## V_O defect in the vicinity of the polar-face 4H-SiC/nitrided SiO2 interface, in a-SiO2 at a distance of 3.0 Å from interface 1, where the 4H-SiC (0001) Si face meets nitrided SiO2, position coordinated to 2 Si
TASK results
remark: one site in one model; a metastable level in HSE06; the same calculation in HSE06 missed its lab check
(+1/0) charge transition level above the VBM of 4H-SiC: 0.01 eV